First-principles data

| compound | space group | case | method | remark | result |
|---|---|---|---|---|---|
| H-covered Si(110) surface, apart from the reacting sites | - | reaction InCl3(g) → InCl2* + Cl* (dissociative adsorption) at two bonded surface atoms (bare Si and bare Si), surface cell area 1.25 nm² | HSE06-D3(BJ)//r2SCAN+rVV10 with a CCSD(T) cluster correction | not checked against measurements | reaction energy relative to the separated reactants -3.17 eV |
| reaction H2O + Si(OH)3(OP(O)(OH)2) → H3PO4 + Si(OH)4 in aqueous solution | - | 1 mol dm⁻³ in pure water, undissociated forms, no explicit solvent | DLPNO-CCSD(T)/CBS//B3LYP-D4 plus ωB97M-V/SMD solvation | checked against only a few measurements | free energy of reaction ΔGr (T = 25 °C) -5.8 kJ mol⁻¹ |
| gas-phase ion-pair formation e⁻ + MoO2(OMe)2 → MoO(OMe)2⁺ + O⁻ + e⁻ | - | - | CCSD(T)//ωB97X-D3(BJ) | not checked against measurements; some of this molecule's thresholds have a large triples correction | thermochemical reaction threshold ΔE(0 K) 12.40 eV |
| dissociation of SiI4 into SiI3 and I in the gas phase | - | - | CCSD(T)//ωB97X-D3(BJ) | not checked against measurements | bond dissociation energy (BDE) at 0 K 2.73 eV |
| β-Si3N4(0001) surface with 6.0 NH2 and 6.0 NH groups per nm² | - | C atom (in C8H11O2Si; bonded to H and 2 C; one of 5 alike) of the adsorbed product of the step N-H* + SiPh(OMe)3 → N-SiPh(OMe)2* + MeOH, coverage = 0.67/nm2 | HSE06 ΔSCF on r2SCAN+rVV10 geometries | not checked against measurements; the product may have lower forms | core-level C 1s binding-energy shift (relative to C bonded to H and 2 C in gaseous SiPh(OMe)3, 1.39 and 1.40 Å from its heavy neighbours) -1.07 eV |
| near-interface Si dangling bond (back bonds: 2 Si, 1 O) in a HfO2/SiO2/Si(001) stack | - | 0.6 Å into the Si from interface 1, the upper (001) face of Si against SiO2, total charge 0, reaction: Si• + HF → Si-F + H | HISS | one path at one site in one model; the molecule starts bonded to another atom; the released atom ends up bonded, not free; not checked against measurements | EIS relative to neutral DB + HF(g) -0.91 eV |
| InAl7N8 | Cm | Fe on In's site, an ordered alloy, with the pure elements as reservoirs | r2SCAN with HSE06 band edges | not checked against measurements | formation energy with the Fermi level at midgap -0.21 eV; defect charge state q (EF at midgap) 0.00 e |
| the gas-phase insertion RhCl3 + SiCl2 → Rh(SiCl3)Cl2 | - | - | ωB97X-D3(BJ) | a ground state's spin is unsure | internuclear distance R(Rh-Cl) of the ruptured bond in the reaction product 3.64 Å; Mayer bond order between the formerly bonded Rh and Cl atoms in the product 0.03; product Rh-Si bond length (bond formed by the reaction) 2.22 Å; Mayer bond order (MBO) of the newly formed Rh–Si bond in the product 1.08; product Si-Cl bond length (bond formed by the reaction) 2.01 Å; Mayer bond order (MBO) of the newly formed Si–Cl bond in the product 1.27 |
| unsupported w-ZnO(10-10) film (P6_3mc, 3 cation layers) | - | pristine surface | r2SCAN+rVV10 | the same calculation in HSE06 missed its lab check; the k-mesh can miss a band edge | bulk-referenced ionization potential (average of the two surfaces) 6.38 eV |
| sigma-5 (210)[001] symmetric tilt grain boundary in fcc Ir with Ta impurity | - | one segregated atom for every 0.83 nm² of boundary | RPBE | only its sign in r2SCAN was checked against measurements; the fracture surfaces are metastable | Rice-Wang ΔW_sep per solute, most favorable free-surface site on either side of the fracture (< 0 embrittling) -0.13 eV |
| Al in place of one Rh atom 0.2 Å below the Al/Rh-terminated RhAl(110) surface | - | - | rev-vdW-DF2 | this method missed its lab check on pure metals; reference state: run without spin, though it may be magnetic | energy of segregation from the corresponding site 4.3 Å deep to this site (negative if favorable) -1.65 eV |
| amorphous LaAlO3 | - | reaction La-O + NH3 → La-NH2 + H-O of one molecule with one La-O bond, mean over 3 typical bonds | r2SCAN+rVV10 | barely checked against measurements; a learned potential made the glass; probably about 0.2 eV too low, to judge by coupled cluster on molecules; the search is unsure in glasses with a metal; at some sites the attacked bond doesn't fully break; at some sites a higher saddle may lie on the way | ETS (vs. free gas + empty glass) 1.81 eV |
| Ca-Zr codoped zincblende Al0.75Sc0.25N with 4.17% and 4.17% of the cations replaced, respectively | - | relaxed lattice parameters and positions (zero stress), one Al32Sc12Zr2Ca2N48 SQS, no configurational averaging | DFT-r2SCAN | not checked against measurements | lattice constant a 4.557 Å |
| SiCl4 on TiN(111) covered by a full layer of O at the positions the next N atoms would take | - | coverage 1.08 × 10¹⁴ cm⁻², molecular state | r2SCAN+rVV10 | not checked against measurements; an idealized termination | adsorption energy (negative if bound) -0.43 eV |
| amorphous In-Ga-Zn oxide (In:Ga:Zn = 1:1:2) | - | Zn atom (with a share of the trapped electrons; neighbours O at 1.91, 1.95 and 2.02 Å; nearest metal In at 2.60 Å; 2.06 Å from the defect) at an O vacancy holding one H (charge -1; as H on metal; the missing O was bonded to 2 Ga and 1 Zn; nearest metals In at 1.8 Å, Zn at 2.1 Å, Ga at 2.7 Å, In at 3.0 Å and Ga at 3.1 Å) | r2SCAN ΔSCF | not checked against measurements; a learned potential made the glass; it may ionize in a larger cell; metals trap two of the electrons, and in HSE06 such forms are almost never as stable as charge +1; without the cell's charged background, about 0.2 eV higher per unit of positive charge | Zn 2p core-level binding energy shift relative to the Zn average in the defect-free film -0.37 eV |
| aqueous reaction Si(NH2)3-NHSiF3 + HF + H3O⁺ (Si–N cleavage, silicon nitride cluster model) | - | microsolvated by 3 additional H2O, c(preassociated etchant) = 1 mol/L, associative path | r2SCAN-D4/SMD//B3LYP-D4 | this method missed its lab check; the change with temperature is unreliable; probably overstates the barrier, as another protonated group would leave first; ωB97M-V's Si-N barriers are far below those from measured etch rates | per-bond log10 TST rate (rate in s⁻¹) for 1 M preassociated etchant at T = 80 °C 1.5 |
| gas-phase reaction AsMe2 → AsMe + Me | - | - | r2SCAN-D4//PBE0-D3(BJ) | - | BDE at 298 K 236.2 kJ mol⁻¹ |
| the reaction RuCl2(CO)3* → RuCl2(CO)2* + CO* on Ru(0001) precovered with 9.8 H per nm² | - | 1.02 nm² cell | harmonic transition-state theory on r2SCAN+rVV10//rev-vdW-DF2 | the same calculation in rev-vdW-DF2 missed its lab check on clean surfaces' barriers; may be too fast, as any rise to the separated fragments isn't counted | 200 °C forward rate constant, log10(k/s⁻¹) 11.4; 300 °C forward rate constant, log10(k/s⁻¹) 11.6; 400 °C forward rate constant, log10(k/s⁻¹) 11.7; log10 of the reactive uptake coefficient at 300 °C, excluding site blocking by the layer 0.0 |
| second transition state in the aqueous cleavage of the Si-O bond of Si(CH3)3-OSi(OH)3 (a cluster model of a silylated oxide or low-k film) by acetic acid | - | 3 further explicit waters, etchant at 1 mol/L, associative path; at this point: Si-O breaks and H transfer | ωB97M-V/SMD//B3LYP-D4 | - | Wiberg bond order (WBO) of the silicon–oxygen bond to the leaving group 0.30; IAO net charge q(Si) of the central atom 1.48 e; leaving-oxygen IAO charge -0.98 e |
| amorphous Ga2O3 | - | O atom (bonded to 3 Ga; 3.73 Å from the defect) at interstitial H (charge -1; as a hydroxyl; nearest metals Ga at 2.6 Å, Ga at 2.6 Å, Ga at 2.8 Å, Ga at 2.9 Å and Ga at 3.1 Å) | DFT-r2SCAN | such values missed their lab check; a learned potential made the glass; metals trap two of the electrons, and in HSE06 such forms are almost never as stable as charge +1; includes a lasting rearrangement of the glass | ¹⁷O C_Q 5.57 MHz; EFG tensor asymmetry 0.23 |
| Gd_Hf at the head-to-tail 90° (011) DW in o-HfO2 (Pca21) | - | (a,c,b) twin with b↔c, q = -1 defect at (0, 0, 0) in nonpolar parent cell coordinates, DW area 74 Å² per defect | r2SCAN+rVV10 | not checked against measurements; the periodic cell distorts the wall's potential step; uncorrected for its images' field, which can attract the wall | abs(ΔE) between the two domains 0.000 eV |
| amorphous Al2O3 with 7.2 OH per nm² | - | reaction [C6H5N]H* + AlMe3 → [C6H5N]AlMe2* + CH4 (AlMe3 = trimethylaluminium) at a full inhibitor layer of aniline (bound by aniline + OH* → C6H6N* + H2O; 4.5 per nm²), 1.11 nm² cell | r2SCAN+rVV10 | one patch of a glass that a learned potential made; the slab has a lower form | Bader charge on the reacting N atom in the transition state -1.72 e; Bader charge on the reacting H atom in the transition state 0.33 e; Bader charge on the reacting Al atom in the transition state 2.41 e; Bader charge on the reacting C atom in the transition state -0.60 e |
| Ba-doped anatase TiO2 with 1 Ba substituting for Ti and 1 oxygen vacancy per 8 formula units | - | stress-free Cm phase, most stable arrangement tested, ideal anatase frame with a ≤ b | DFT (LDA) | the same calculation in PBEsol on the r2SCAN+rVV10 structure missed its lab check; the anatase cell is probably only metastable; the anatase cell is partly reconstructed; functionals give different space groups | ε∞ along a 6.17; clamped-ion permittivity along the b axis 5.33; optical permittivity ε∞ along c 5.45 |
| Ru substituting for Zr in amorphous Ru50Zr50 | - | mean of the per-site values | RPBE on r2SCAN geometries | not checked against measurements; a learned potential made the glass; only 1 site gave a value; sites were chosen for an easy hop of the host's atom | vacancy binding energy, Eb, with a neighbouring Zr vacancy (positive if attractive) -0.12 eV; Em (hop into adjacent Zr vacancy) 0.61 eV |